PdK<sub>2</sub>F<sub>3</sub>Br in Amm2 was studied in GGA-PBEsol, where its cell volume per atom equals 20.0 A^3/atom.
Within HISS, neutral V<sub>Y</sub> (next to 4 Sc and 8 Y) in ScY<sub>2</sub>Mg in P4mm (supercell of 32 atoms) is found to have a mean density of states in a window of roughly ±0.4 eV centred on E<sub>F</sub> of 1.011 states/eV per atom.
Within HSE, a neutral N vacancy (next to 1 Al and 3 In) in In4GaAlN6 in P3 (36-atom cell) is found to have a calculated widest band gap in the vicinity of the Fermi level of 2.086 eV and a calculated highest occupied to lowest unoccupied eigenvalue gap of 0.000 eV.
Hf<sub>Nb</sub> (15-fold site) in Sn<sub>2</sub>AlNb<sub>5</sub> in C2/c (1 in every 20 substituted) was studied in GGA-PBEsol, where its substitutional energy equals -0.28 eV.
Within PET-OMAD-S (machine-learned potential), Y2SiS in I41/amd is found to have a K<sub>0</sub> of 77 GPa.
Cd<sub>Pd</sub> (next to 2 Pd and 8 Ti) in Pd<sub>5</sub>Ti<sub>3</sub> in P4/mmm (1 in every 20 substituted) was studied in HSE, where its mean density of states in a window of roughly ±0.4 eV centred on E<sub>F</sub> equals 0.465 states/eV per atom.
The (110) surface of MoCr4 in I4/m (9.1 Å film) was studied in BEEF-vdW (remark: doubtful: it includes the strain energy of another functional's geometry), where its surface energy σ equals 3.48 J m⁻².
Within PBEsol+DMFT, neutral V<sub>Ge</sub> in Co<sub>3</sub>Y<sub>2</sub>Ge in P6<sub>3</sub>/mmc (supercell of 36 atoms) is found to have a maximum long-time d-shell magnetic moment in the paramagnetic phase of 0.534 μ_B and a largest instantaneous d-shell magnetic moment of 1.515 μ_B.
Within r²SCAN, Ga<sub>2</sub>Pd<sub>2</sub>SrBa in P-3m1 is found to have a lattice constant a of 4.383 Å and a c lattice constant of 9.324 Å.
Within r²SCAN, Hf2Ni2AlAs in I-42d (remark: doubtful) is found to have a CBM effective mass of 0.64 m_0.
Within GGA-PBEsol, Li<sub>6</sub>P<sub>2</sub>Te<sub>3</sub>Se<sub>5</sub> in P1 is found to have a CBM effective mass of 0.64 m_0.
Ra<sub>3</sub>BaF<sub>8</sub> in Pm-3m was studied in HSE, where its cell volume per atom equals 21.4 A^3/atom.
Within RS-DDH, AuOCl in R-3 is found to have a calculated widest band gap in the vicinity of the Fermi level of 2.567 eV and a calculated highest occupied to lowest unoccupied eigenvalue gap of 2.567 eV.
Within HSE, Fe2Mo in P63/mmc is found to have a mean density of states in a window of roughly ±0.4 eV centred on E<sub>F</sub> of 0.422 states/eV per atom, a spin polarization near the Fermi level of 13.83 % and a maximum local spin moment of 2.945 μ_B.
the CdLiCsTe<sub>2</sub> (100) surface in I-4m2 (11.5 Å thick film) was studied in HSE, where its average nearest-neighbor distance equals 2.978 Å, its slab thickness d between the centres of the outermost atoms equals 9.792 Å and its smallest interatomic separation equals 2.631 Å.
In<sub>Si</sub> in SiS<sub>2</sub> in P2<sub>1</sub>/c (1 in every 12 substituted) was studied in r²SCAN+D3(BJ), where its calculated widest band gap in the vicinity of the Fermi level equals 3.208 eV and its calculated highest occupied to lowest unoccupied eigenvalue gap equals 0.000 eV.
Within HSE, the (010) surface of Mg2PdAu6 in C2/m (5.9 Å film) is found to have a calculated E<sub>gap</sub> of 0.00 eV.
Cd substituting for Al (site 3 of 3) in In2Ga2Al3As7 in Cm (1 in 9) was studied in r²SCAN, where its lattice constant a equals 7.113 Å, its b-axis length equals 4.106 Å, its c lattice constant equals 23.70 Å, its mean dopant-site bond length (CN = 4) equals 2.611 Å and its ΔV<sub>atom</sub>/V<sub>atom</sub> equals 0.894 %.
Within HSE, a (110)-oriented film of BiPdGd (roughly 12 Å in thickness, outermost Gd sites occupied by La) is found to have a mean density of states in a window of roughly ±0.2 eV centred on E<sub>F</sub> of 0.072 states/eV per atom, a spin polarization near the Fermi level of 36.44 % and a maximum local spin moment of 7.055 μ_B.
Neutral As<sub>P</sub> (site 5 of 6) in ordered NbAs<sub>0.25</sub>P<sub>0.75</sub> in Cm (supercell of 32 atoms) was studied in GGA-PBEsol, where its mean density of states in a window of roughly ±0.4 eV centred on E<sub>F</sub> equals 0.272 states/eV per atom.
Within GAM, neutral N<sub>i</sub> in ordered Ta<sub>0.5</sub>Nb<sub>0.5</sub>C in P-6m2 (supercell of 32 atoms) is found to have a mean density of states in a window of roughly ±0.4 eV centred on E<sub>F</sub> of 0.347 states/eV per atom.
the Ag<sub>3</sub>AuY<sub>2</sub> (110) surface in P4mm (7.8 Å thick film) was studied in HSE, where its vacuum work function equals 3.56 eV.
Within r²SCAN+rVV10, Ca substituting for Pt in PtTe in R-3m (3.85% Ca) is found to have a lattice constant a of 3.988 Å, a c lattice constant of 20.35 Å, a mean dopant-site bond length (CN = 6) of 2.961 Å and a ΔV<sub>atom</sub>/V<sub>atom</sub> of 1.798 %.
Ra2ZrO4 in I4/mmm was studied in HISS, where its calculated E<sub>gap</sub> equals 5.33 eV.